Calculated properties

formula  case  method  remark  result
amorphous oxide of Ga and Zn in the atomic ratio 1:2  Ga atom (neighbours O at 1.82, 1.84 and 1.86 Å; H at 1.68 Å; nearest metal Zn at 2.77 Å; 1.68 Å from the defect) at an O vacancy with one H 4.0 Å away (charge -1; as H on metal; the missing O was bonded to 1 Ga and 2 Zn; the metals nearest to the vacant site are Zn at 1.4 Å, Zn at 1.7 Å, Ga at 2.1 Å, Ga at 3.1 Å and Zn at 3.2 Å)  HSE06 on r²SCAN geometries  such values missed their lab check; a learned potential made the glass; metals trap two of the electrons, and in HSE06 such forms are almost never as stable as charge +1  ⁷¹Ga quadrupolar coupling constant C_Q -12.4 MHz; EFG asymmetry parameter η 0.67
amorphous oxide of In and Ga in the atomic ratio 1:5  Ga atom (bonded to 5 O; 3.23 Å from the defect) at an O vacancy holding one H (charge -1; as H on metal; the missing O was bonded to 1 In and 2 Ga; nearest metals Ga at 1.3 Å, Ga at 1.8 Å, In at 2.4 Å, Ga at 3.1 Å and Ga at 3.6 Å)  LAK on r²SCAN geometries  such values missed their lab check; a learned potential made the glass; the structure isn't a minimum in HSE06; it may ionize in a larger cell; metals trap two of the electrons, and in HSE06 such forms are almost never as stable as charge +1  ⁷¹Ga quadrupolar coupling constant C_Q -12.5 MHz
amorphous indium gallium zinc oxide with an atomic ratio of In:Ga:Zn = 2:3:1  Ga atom (bonded to 4 O; 3.89 Å from the defect) at an O vacancy holding one H (charge +1; as H on metal; the missing O was bonded to 2 In, 1 Ga and 1 Zn; nearest metals Ga at 2.1 Å, In at 2.2 Å, Zn at 2.3 Å, In at 2.9 Å and Ga at 3.5 Å)  DFT (r2SCAN)  such values missed their lab check; a learned potential made the glass  ⁷¹Ga quadrupolar coupling constant C_Q 10.8 MHz; EFG asymmetry parameter η 0.86
Ga2O3 in the amorphous phase  Ga atom (bonded to 5 O; 3.15 Å from the defect) at an O vacancy holding one H (charge -1; as H on metal; the missing O was bonded to 3 Ga; nearest metals Ga at 1.9 Å, Ga at 2.0 Å, Ga at 2.2 Å, Ga at 3.0 Å and Ga at 3.2 Å)  HSE06 on r²SCAN geometries  such values missed their lab check; a learned potential made the glass; metals trap two of the electrons  ⁷¹Ga quadrupolar coupling constant C_Q 16.2 MHz
amorphous oxide of Ga and Zn in the atomic ratio 2:1  Ga atom (with a share of the trapped electrons; neighbours O at 1.87, 1.90 and 1.91 Å; nearest metal Ga at 2.41 Å; 2.29 Å from the defect) at interstitial H (charge -1; as a hydroxyl; nearest metals Ga at 2.3 Å, Zn at 2.5 Å, Ga at 2.7 Å, Zn at 2.8 Å and Ga at 2.9 Å)  DFT (r2SCAN)  such values missed their lab check; a learned potential made the glass; metals trap two of the electrons  ⁷¹Ga quadrupolar coupling constant C_Q -25.1 MHz; EFG asymmetry parameter η 0.37
amorphous oxide of In and Ga in the atomic ratio 2:1  Ga atom (bonded to 4 O at 1.83 to 1.89 Å) (the higher in coupling of 2 such), quenched, defect-free, sample ID 3  r²SCAN with semicore states  such values missed their lab check; a learned potential made the glass  ⁷¹Ga quadrupolar coupling constant C_Q 17.2 MHz
amorphous Ga-Zn oxide (Ga:Zn = 5:1)  Ga atom (bonded to 5 O; 3.98 Å from the defect) at an O vacancy (charge +2; the missing O was bonded to 2 Ga and 1 Zn; nearest metals Zn at 2.2 Å, Ga at 2.4 Å, Ga at 2.9 Å, Zn at 3.3 Å and Ga at 3.3 Å)  LAK on r²SCAN geometries  such values missed their lab check; a learned potential made the glass; includes a lasting rearrangement of the glass  ⁷¹Ga quadrupolar coupling constant C_Q 7.4 MHz
amorphous oxide of In and Ga in the atomic ratio 1:2  Ga atom (bonded to 4 O at 1.82 to 1.86 Å), quenched, defect-free, sample ID 7  r²SCAN with semicore states  such values missed their lab check; a learned potential made the glass  ⁷¹Ga quadrupolar coupling constant C_Q 13.4 MHz
amorphous In-Ga-Zn oxide (In:Ga:Zn = 1:4:1)  Ga atom (bonded to 5 O; 3.40 Å from the defect) at an O vacancy holding two H (charge 0; as two H on metals; the missing O was bonded to 3 Ga and 1 Zn; nearest metals Ga at 1.7 Å, Ga at 2.0 Å, Ga at 2.4 Å, Zn at 2.7 Å and Ga at 3.5 Å)  LAK on r²SCAN geometries  such values missed their lab check; a learned potential made the glass  ⁷¹Ga quadrupolar coupling constant C_Q 19.4 MHz
amorphous indium gallium zinc oxide with an atomic ratio of In:Ga:Zn = 1:2:1  Ga atom (bonded to 4 O; 2.94 Å from the defect) at an O vacancy holding two H (charge +2; as one H on metal and a hydroxyl; the missing O was bonded to 2 Ga and 1 Zn; nearest metals Ga at 1.7 Å, Zn at 2.1 Å, Ga at 2.9 Å, Ga at 3.1 Å and Zn at 3.3 Å)  DFT (r2SCAN)  such values missed their lab check; a learned potential made the glass; includes a lasting rearrangement of the glass  ⁷¹Ga quadrupolar coupling constant C_Q -16.5 MHz; EFG asymmetry parameter η 0.57
amorphous oxide of In and Ga in the atomic ratio 1:1  Ga atom (bonded to 5 O; 3.61 Å from the defect) at interstitial H (charge +1; as a hydroxyl; nearest metals Ga at 2.5 Å, In at 2.7 Å, In at 2.7 Å, Ga at 2.8 Å and In at 3.1 Å)  DFT (r2SCAN)  such values missed their lab check; a learned potential made the glass; the sign means little, as η is near 1  ⁷¹Ga quadrupolar coupling constant C_Q 14.0 MHz; EFG asymmetry parameter η 0.99
amorphous oxide of Ga and Zn in the atomic ratio 1:1  Ga atom (neighbours O at 1.80, 1.83 and 1.89 Å; H at 1.65 Å; nearest metal Zn at 3.11 Å; 1.65 Å from the defect) at an O vacancy holding one H (charge -1; as H on metal; the missing O was bonded to 2 Ga and 2 Zn; nearest metals Ga at 1.7 Å, Zn at 2.1 Å, Ga at 2.3 Å, Zn at 2.4 Å and Zn at 2.8 Å)  HSE06 on r²SCAN geometries  such values missed their lab check; a learned potential made the glass; it may ionize in a larger cell; metals trap two of the electrons  ⁷¹Ga quadrupolar coupling constant C_Q 19.0 MHz; EFG asymmetry parameter η 0.66